Calculated properties

Crystal  Symmetry  Case  Theory  Remark  Electron effective mass m* [m_e]  lab value
monoclinic Mg4TeSe3  Cm  -  LDA  -  0.19  -
rock-salt lithium fluoride  -  under biaxial strain of +1% in the (111) plane  SCAN  -  0.86  -
tetragonal La2O2Te (lanthanum oxytelluride)  I4/mmm  under biaxial strain of +1.5% in the (001) plane  PBEsol  doubtful  0.46  -
hexagonal cadmium telluride  -  -  PBEsol  -  0.06  CdTe (zincblende, F-43m): electron mass = 0.1 m_e (300 K)